Calculated properties

- gaseous BH3(OH2), name: aquatrihydridoboron: binary-encounter-Bethe (BEB) theory on G0W0 levels//ωB97X-D3(BJ) (remark: not checked against measurements) electron-impact ionization rate coefficient (Maxwellian electrons, kT = 2 eV) 1.1e-16 m³/s, electron-impact ionization rate coefficient (Maxwellian electrons, kT = 3 eV) 1.1e-15 m³/s, electron-impact ionization rate coefficient (Maxwellian electrons, kT = 5 eV) 7.6e-15 m³/s, electron-impact ionization rate coefficient (Maxwellian electrons, kT = 10 eV) 4.1e-14 m³/s